V_O + N near the interface of a-SiO₂ on a-InGaZnO₄ (model 2), 0.5 Å into the amorphous InGaZnO4 from interface 1 by HSE06 hybrid DFT (remark: one site in one model) -> integrated spin density in charge state -1 0.00 μ_B, shortest bond distance from the N atom, to a neighbouring Si, charge state -1 1.711 Å, IAO charge of the N atom, charge state -1 -1.36 e
W_Mo–H_ad complex in free-standing monolayer 2H-MoSe₂ by HSE06 hybrid DFT (remark: the same atoms are lower as another defect; such sites, shapes and spins missed their lab check) -> N_↑ − N_↓ (q = -1) 0.0 μ_B, d(W–Se) to the nearest neighbour at q = -1 2.52 Å, QB(W) at q = -1 1.20 e, d(H–Se) to the nearest neighbour at q = -1 1.58 Å, vertical height of H above the outermost atomic layer of the monolayer, charge state -1 1.17 Å, QB(H) at q = -1 -0.16 e
H interstitial near the amorphous HfO₂/amorphous InGaZnO₄ interface, 5.8 Å into the amorphous InGaZnO4 from interface 2, bonded to 1 O at charge +1, bonded to 1 O at charge -1 by HSE06 hybrid DFT (remark: one site in one model; the H stays a proton, with its electrons on the stack's own atoms) -> integrated spin density in charge state -1 0.00 μ_B, shortest bond distance from the H atom, to a neighbouring O, charge state -1 0.977 Å, IAO charge of the H atom, charge state -1 0.31 e
B≡Si3 in place of •Si≡Si3 near the (001) Si/HfO₂ interface, 0.6 Å into the Si from interface 1, the upper (001) face of Si against HfO2 by HSE06 hybrid DFT (remark: one site in one model) -> integrated spin density in charge state 0 0.00 μ_B, shortest bond distance from the B atom, to a neighbouring Si, charge state 0 2.04 Å, IAO charge of the B atom, charge state 0 -0.43 e
NO on Te's site in free-standing monolayer 2H-MoTe2 by HSE06 hybrid DFT (remark: such sites, shapes and spins missed their lab check) -> N_↑ − N_↓ (q = +1) 0.0 μ_B, N_↑ − N_↓ (q = 0) 1 μ_B
an O vacancy near the interface of amorphous HfO2 on amorphous In3GaZn2O8, 6.4 Å into the amorphous In3GaZn2O8 from interface 1, at a site bonded to 1 Ga + 2 In + 1 Zn by HSE06 hybrid DFT (remark: one site in one model) -> integrated spin density in charge state 0 0.00 μ_B, shortest Ga-In distance across the vacancy in charge state 0 2.56 Å
missing O atom near the interface of amorphous Al₂O₃ with amorphous SiO₂, 4.1 Å into the amorphous Al2O3 from interface 2, at a site bonded to 3 Al by HSE06 hybrid DFT (remark: one site in one model; the carrier is trapped on other atoms nearby) -> integrated spin density in charge state +1 1 μ_B, shortest Al-Al distance across the vacancy in charge state +1 3.30 Å, Hirshfeld spin moment of the Al atom carrying the most spin, charge state +1 0.51 μ_B
As on Se's site in free-standing monolayer 1T-PtSe2 by HSE06 hybrid DFT (remark: such sites, shapes and spins missed their lab check) -> N_↑ − N_↓ (q = -1) 0.0 μ_B, d(As–Pt) to the nearest neighbour at q = -1 2.48 Å, QB(As) at q = -1 0.36 e
H_i in the interfacial region of SiO₂ on Si(111), 2.5 Å into the Si from interface 2, bonded to 2 Si at charge +1, bonded to 1 Si at charge -1 by HSE06 hybrid DFT (remark: one site in one model) -> integrated spin density in charge state +1 0.00 μ_B, shortest bond distance from the H atom, to a neighbouring Si, charge state +1 1.586 Å, IAO charge of the H atom, charge state +1 -0.13 e
substitutional Sn on the W site next to Se vacancy in freestanding 2H-WSe₂ monolayer by HSE06 hybrid DFT (remark: the spin is unsure; may be a broken-symmetry spin state; such sites, shapes and spins missed their lab check) -> N_↑ − N_↓ (q = 0) 0.0 μ_B
an O vacancy near the interface of amorphous ZrO2 on amorphous Al2O3, 0.6 Å into the amorphous ZrO2 from interface 2, at a site bonded to 1 Al + 3 Zr by HSE06 hybrid DFT (remark: one site in one model) -> integrated spin density in charge state +2 0.00 μ_B, shortest Al-Zr distance across the vacancy in charge state +2 3.43 Å
C dangling bond (backed by three Si, a C adatom over a second-layer C) with added H near the interface of SiO2 on the polar faces of 4H-SiC, 0.4 Å into the amorphous SiO2 from interface 1, the Si face, (0001), of 4H-SiC against SiO2 by HSE06 hybrid DFT (remark: one site in one model; the defect moves or rebonds away from this site) -> integrated spin density in charge state +2 0.00 μ_B